First-principles data

Q: What does HSE06 ΔSCF on r2SCAN+rVV10 geometries give for a Cl atom (in Cl3In; bonded to In; one of 2 alike) of reacted InCl3 (inserted into a surface Si-Si bond) on H–Si(100)(2×1) with one Si–H bond per dimer atom (surface concentration Γ = 0.85 nm⁻²) (remark: its lab check passed, but had no case like this; other products may be lower)?
A: The Cl 2p3/2 XPS binding energy referred to the vacuum level of the surface before adsorption and calibrated to a single measured peak is 202.69 eV.

Task: estimate the ωB97X-D3(BJ) result for gaseous HfCl3(OtBu) (name: (tert-butoxo)trichlorohafnium).
Answer: E_ZPE 3.535 eV

Task: estimate the HSE06 on r2SCAN geometries result for an additional ruthenium atom in the amorphous TiO2 matrix (q = +3, E_F = E_g/2 above the VBM, average of the lowest-energy sites of all cells) (remark: not checked against measurements; a learned potential made the glass).
Answer: formation energy with μ_Ru set to the energy of an isolated Ru atom -6.44 eV

Task: estimate the r2SCAN+rVV10 result for one NH3 molecule in amorphous SiO2 of ordinary density, built by bond switching (at one cell's lowest site, centred 2.36 Å from the nearest atom of the undisturbed glass, closest contact N to Si 2.00 Å) (remark: not checked against measurements; the glass is a bond-switching model).
Answer: insertion energy (from the gas phase, negative when bound) -0.82 eV and E_sol(with ZPE) − E_sol(without ZPE) 0.16 eV

Task: estimate the rev-vdW-DF2//r2SCAN+rVV10 result for Si2H6 adsorbed on Si0.5Ge0.5(100)-(2×1) slab with one Cl adsorbed on each atom of the surface dimers (supercell area of 1.22 nm²) (remark: not checked against measurements; a lower, reacted state exists; one random arrangement of the alloy).
Answer: ΔE_ads for the molecularly adsorbed state (negative = stable) -0.23 eV

Task: estimate the r2SCAN ΔSCF on r2SCAN+rVV10 geometries result for a surface W atom (bonded to 10 W, and to Cl of the adsorbate; level with the adsorbate-free surface's top heavy atom; one of 6 alike) beside intact adsorbed MoCl5 on clean W(110) surface (surface concentration Γ = 0.88 nm⁻²) (remark: its lab check passed, but had no case like this; may be in another magnetic state; at best metastable, as a reacted form is lower).
Answer: tungsten 4f7/2 electron binding energy below the Fermi level after calibration against a single experimental peak 31.18 eV, E_B(W 4f7/2) − E_B(substrate W 4f7/2) -0.21 eV, W 4f7/2 initial-state shift vs. the substrate line 0.03 eV and relaxation contribution to the W 4f7/2 chemical shift with respect to the substrate peak -0.24 eV

Task: estimate the DD-r2SCAN result for the (v(O) + H(i)) complex in α-alumina (R-3c, rhombohedral) (most favourable atomic arrangement for each defect charge) (remark: not checked against measurements).
Answer: Ω_rel for q = -3 with E_F at the valence-band maximum 15.5 Å3, Ω_rel for q = -3 with E_F at the conduction-band minimum -8.7 Å3, strain derivative of the defect formation energy, dE_f/dε, for biaxial tension in the (001) plane, q = -3, E_F at the VBM -717 meV/%, lowest slope of formation energy vs. tensile strain among defect orientations, uniaxial stress along [100], charge -3, Fermi level at the valence band maximum -402 meV/% and max ∂E_form/∂ε for [100] uniaxial stress, tension positive, maximum taken over orientations, charge state q = -3, ε_F = VBM -70 meV/%

Q: What does HSE06 on r2SCAN geometries give for an O atom (bonded to 3 In and 1 Ga at 1.87 to 2.29 Å) in amorphous In-Ga-Zn oxide (In:Ga:Zn = 3:2:1) (defect-free, quenched sample 2) (remark: such values missed their lab check; a learned potential made the glass)?
A: The C_Q(¹⁷O) is 2.38 MHz.